Computed values

Compound & Space group & System & Method & Remark & Result & expt. \\
\hline
SnZnY & P6_3/mmc, no. 194 & Ca substitutional on Y (CaY) (next to 6 Zn), 1/12 substitution & rev-vdW-DF2 & - & near-Fermi-level density of states (DOS, window half-width ≈ 0.4 eV) 0.185 states/eV per atom & - \\
GaInF6 & R-3, no. 148 & (11-20) slab, thickness t = 12.9 Å & HISS & doubtful: it includes the strain energy of another functional's geometry & E_surf 0.79 J m⁻² & - \\
Zn2Cd3Se3Te2 & Cm, no. 8 & - & HSE06 & - & cell volume per atom 28.9 Å^3/atom & - \\
Al2Ga3InN6 & Pmm2, no. 25 & C substitutional on N (CN) (site 2 of 4), 1/12 substitution & OFR2 & doubtful: the moment doesn't fit the electron count, so bands are partly filled on this k-mesh & net spin magnetisation per cell 0.620 μ_B; largest on-site spin moment 0.133 μ_B & - \\
MgSiPAs & I2_12_12_1, no. 24 & - & HISS & - & calculated widest band gap in the vicinity of the Fermi level 2.159 eV; calculated highest occupied to lowest unoccupied eigenvalue gap 2.159 eV & - \\
Mn2Pt5Zn & Pbam & (100) surface, 5.4 Å film & HSE06 & - & electron work function 4.61 eV & - \\
CoFeMn2 & Pmm2, no. 25 & - & GAM & - & near-Fermi-level density of states (DOS, window half-width ≈ 0.4 eV) 1.311 states/eV per atom & - \\
CaMgAuIn & C2/m & (110) surface, 8.2 Å film & HSE06 & - & electron work function 3.76 eV & - \\
WCrCN & P3m1, no. 156 & (11-20) slab, thickness t = 4.2 Å & SCAN+rVV10 & - & near-Fermi-level density of states (DOS, window half-width ≈ 0.2 eV) 0.575 states/eV per atom; spin polarisation in the vicinity of the Fermi level -15.74 %; largest on-site spin moment 1.527 μ_B & - \\
Li4BaSrO4 & C2/m & - & LDA & - & formation energy per atom -2.42 eV per atom & - \\
O1-NiO2 & - & - & r2SCAN+rVV10 & - & cell length a 2.779 Å; unit-cell edge length c 4.300 Å; density ρ 5.236 g/cm3; mean nearest-neighbour distance 1.861 Å; average distance d_avg from Ni to the 6 nearest atoms 1.861 Å & - \\
Ac4KCs3Cl16 & R-3m, no. 166 & - & r2SCAN & - & cell volume per atom 33.8 Å^3/atom & - \\
Al4Co & I4/mmm, no. 139 & Si substitutional on Al (SiAl) (12-fold site), 1/36 substitution & PBEsol & doubtful & energy of substitution 0.28 eV & - \\
In4AuAg5Sb4 & P-1, no. 2 & - & SevenNet-l3i5 (machine-learned potential) & - & compression modulus 49 GPa & - \\
TeO2 & Fdd2, no. 43 & (1 0 0) slab, thickness t = 9.7 Å & HSE06 & - & E_vac − E_VBM 7.12 eV & - \\
GaZn2AuBa & I4mm, no. 107 & neutral Au monovacancy (VAu), 25-atom supercell & r2SCAN & - & average nearest-neighbor outward relaxation at the defect site 0.278 Å; maximum host-atom displacement 0.288 Å & - \\
As2S5 & Fdd2, no. 43 & Te substitutional on S (TeS) (next to 2 As), Te doping level: 3.33% & r2SCAN & - & calculated widest band gap in the vicinity of the Fermi level 2.168 eV; calculated highest occupied to lowest unoccupied eigenvalue gap 2.168 eV & undoped As2S5 (amorphous): optical gap = 2.2 eV (optical absorption edge) \\
Pt2Hf2S3Se5 & - & neutral Se monovacancy (VSe) (site 2 of 3) in a sheet, 36-atom supercell & HSE06 & - & vertical distance between the top and bottom atoms 3.565 Å; average nearest-neighbor outward relaxation at the defect site 0.254 Å; maximum host-atom displacement 0.688 Å & - \\
L12 NiFe3 & Pm-3m, no. 221 & - & optB86b-vdW & - & near-Fermi-level density of states (DOS, window half-width ≈ 0.2 eV) 1.491 states/eV per atom; average electron speed at the Fermi level 2.406 10⁵ m/s; spin polarisation in the vicinity of the Fermi level 14.24 %; largest on-site spin moment 1.887 μ_B & - \\
In2Ti3Se6 & C2/m, no. 12 & (0 1 0) slab, thickness t = 16.0 Å & MACE-MPA-0 (machine-learned potential) & - & E_surf 0.46 J m⁻² & - \\
GaZn7Ag4Mg4 & Immm, no. 71 & pair arrangement: intermediate & PET-MAD-S 1.6 (machine-learned potential) & - & pair binding energy (negative = bound) -0.015 eV & - \\
AgAu3 & P6_3/mmc, no. 194 & - & r2SCAN & - & near-Fermi-level density of states (DOS, window half-width ≈ 0.2 eV) 0.305 states/eV per atom & - \\
CuLaS2 & Pnma, no. 62 & (1 0 0) slab, thickness t = 7.2 Å & vdW-DF-C09 & - & E_vac − E_VBM 5.02 eV & - \\
Nb2ZrCN2 & P-3m1, no. 164 & (10-10) slab, thickness t = 8.2 Å & r2SCAN+SOC & - & near-Fermi-level density of states (DOS, window half-width ≈ 0.2 eV) 0.319 states/eV per atom & - \\